An O atom (neighbours Zn at 1.99 Å (which has 4 O), In at 2.09 Å (5 O), In at 2.18 Å (6 O)) in amorphous indium-zinc oxide (1:2 In:Zn) (defect-free, quenched sample 1, 1 eV broadening, energy scale calibrated to ZnO's measured peak) was studied in r²SCAN with half a core hole (remark: such values missed their lab check; a learned potential made the glass), where its O K-edge absorption threshold (taken at a cross-section of 0.25 Mb) equals 531.05 eV, its center of gravity of the O K-edge absorption from 528 to 548 eV equals 538.25 eV, its position of the 1st of 3 absorption peaks at the O K edge equals 534.6 eV, its absorption peak position E_peak at the O K edge (peak 2 of 3) equals 538.7 eV and its energy of the 3rd of 3 peaks in the O K-edge XAS spectrum equals 546.2 eV. An O atom (neighbours Ga at 1.83 Å (which has 4 O), Ga at 2.04 Å (5 O), Ga at 2.06 Å (5 O), Ga at 2.10 Å (5 O)) in amorphous indium-gallium oxide (1:2 In:Ga) (defect-free, quenched sample 8, 1 eV broadening, energy scale calibrated to ZnO's measured peak) was studied in LAK with a full core hole on r²SCAN geometries (remark: such values missed their lab check; a learned potential made the glass), where its O K-edge absorption threshold (taken at a cross-section of 0.25 Mb) equals 532.91 eV, its center of gravity of the O K-edge absorption from 528 to 548 eV equals 539.04 eV, its position of the 1st of 2 absorption peaks at the O K edge equals 534.7 eV and its absorption peak position E_peak at the O K edge (peak 2 of 2) equals 539.4 eV. Within r²SCAN with half a core hole, an O atom (neighbours Zn at 2.06 Å (which has 5 O), In at 2.14 Å (5 O), In at 2.17 Å (6 O), In at 2.30 Å (6 O)) in amorphous InGaZnO_x (In/Ga/Zn molar ratio 2/3/1) (defect-free, quenched sample 8, 1 eV broadening, energy scale calibrated to ZnO's measured peak) (remark: such values missed their lab check; a learned potential made the glass) is found to have an O K-edge absorption threshold (taken at a cross-section of 0.25 Mb) of 531.65 eV, a center of gravity of the O K-edge absorption from 528 to 548 eV of 538.20 eV, a position of the 1st of 4 absorption peaks at the O K edge of 533.4 eV, an absorption peak position E_peak at the O K edge (peak 2 of 4) of 534.7 eV, an energy of the 3rd of 4 peaks in the O K-edge XAS spectrum of 538.8 eV and a position of the 4th of 4 absorption peaks at the O K edge of 542.1 eV. Within r²SCAN with half a core hole, an O atom (of a hydroxyl; neighbours In at 2.18 Å (which has 5 O), In at 2.30 Å (5 O), In at 2.35 Å (6 O); H at 0.977 Å; 0.98 Å from the defect) at interstitial H (charge +1; as a hydroxyl; nearest metals In at 2.6 Å, In at 2.6 Å, In at 2.7 Å, Ga at 2.8 Å and Ga at 2.8 Å) in low-density amorphous structure of InGaZnO4 at 5.53 grams per cubic centimetre (1 eV broadening, energy scale calibrated to ZnO's measured peak) (remark: such values missed their lab check; a learned potential made the glass; includes a lasting rearrangement of the glass) is found to have an O K-edge absorption threshold (taken at a cross-section of 0.25 Mb) of 533.10 eV, a center of gravity of the O K-edge absorption from 528 to 548 eV of 539.81 eV, a position of the 1st of 3 absorption peaks at the O K edge of 536.3 eV, an absorption peak position E_peak at the O K edge (peak 2 of 3) of 539.2 eV and an energy of the 3rd of 3 peaks in the O K-edge XAS spectrum of 546.3 eV. An O atom (of a hydroxyl; neighbours Zn at 2.02 Å (which has 4 O), Zn at 2.11 Å (5 O), Zn at 2.12 Å (4 O); H at 0.968 Å; 0.97 Å from the defect) at interstitial H (charge +1; as a hydroxyl; nearest metals Zn at 2.3 Å, Zn at 2.4 Å, Zn at 2.5 Å, Zn at 2.7 Å and Zn at 2.7 Å) in amorphous Ga-Zn oxide (Ga:Zn = 1:5) (1 eV broadening, energy scale calibrated to ZnO's measured peak) was studied in LAK with a full core hole on r²SCAN geometries (remark: such values missed their lab check; a learned potential made the glass; includes a lasting rearrangement of the glass), where its O K-edge absorption threshold (taken at a cross-section of 0.25 Mb) equals 533.27 eV, its center of gravity of the O K-edge absorption from 528 to 548 eV equals 539.34 eV, its position of the 1st of 2 absorption peaks at the O K edge equals 535.3 eV and its absorption peak position E_peak at the O K edge (peak 2 of 2) equals 540.5 eV. An O atom (neighbours Ga at 1.83 Å (which has 4 O), Ga at 1.85 Å (4 O), Zn at 2.05 Å (4 O)) in amorphous gallium-zinc oxide (1:1 Ga:Zn) (defect-free, quenched sample 3, 1 eV broadening, energy scale calibrated to ZnO's measured peak) was studied in r²SCAN with a full core hole (remark: such values missed their lab check; a learned potential made the glass), where its O K-edge absorption threshold (taken at a cross-section of 0.25 Mb) equals 532.69 eV, its center of gravity of the O K-edge absorption from 528 to 548 eV equals 538.69 eV and its photon energy at the only peak of the oxygen K-edge X-ray absorption spectrum equals 535.1 eV. Within r²SCAN with a full core hole, an O atom (neighbours Ga at 1.80 Å (which has 4 O), Ga at 1.83 Å (4 O), Zn at 2.03 Å (5 O)) in amorphous gallium-zinc oxide (5:1 Ga:Zn) (defect-free, quenched sample 7, 1 eV broadening, energy scale calibrated to ZnO's measured peak) (remark: such values missed their lab check; a learned potential made the glass) is found to have an O K-edge absorption threshold (taken at a cross-section of 0.25 Mb) of 532.50 eV, a center of gravity of the O K-edge absorption from 528 to 548 eV of 539.20 eV, a position of the 1st of 2 absorption peaks at the O K edge of 534.5 eV and an absorption peak position E_peak at the O K edge (peak 2 of 2) of 538.3 eV. An O atom (neighbours Zn at 1.93 Å (which has 4 O), In at 2.05 Å (5 O), In at 2.13 Å (6 O)) in amorphous In-Zn oxide (In:Zn = 5:1) (defect-free, quenched sample 5, 1 eV broadening, energy scale calibrated to ZnO's measured peak) was studied in r²SCAN with half a core hole (remark: such values missed their lab check; a learned potential made the glass), where its O K-edge absorption threshold (taken at a cross-section of 0.25 Mb) equals 531.20 eV, its center of gravity of the O K-edge absorption from 528 to 548 eV equals 538.21 eV, its position of the 1st of 3 absorption peaks at the O K edge equals 534.4 eV, its absorption peak position E_peak at the O K edge (peak 2 of 3) equals 537.4 eV and its energy of the 3rd of 3 peaks in the O K-edge XAS spectrum equals 540.2 eV.